Simulation summary

According to HSE06 on r2SCAN geometries, a Zn atom (bonded to 4 O; 3.39 Å from the defect) at an O vacancy holding one H (charge -1; as H on metal; the missing O was bonded to 1 Ga and 2 Zn; nearest metals Zn at 1.4 Å, Ga at 1.6 Å, Zn at 2.3 Å, Zn at 3.2 Å and Zn at 3.3 Å) in amorphous Ga-Zn mixed oxide with a molar Ga-to-Zn ratio of 1:2 (remark: such values missed their lab check; a learned potential made the glass; metals trap two of the electrons, and in HSE06 such forms are almost never as stable as charge +1) has a quadrupole coupling C_Q of ⁶⁷Zn of 39.4 MHz.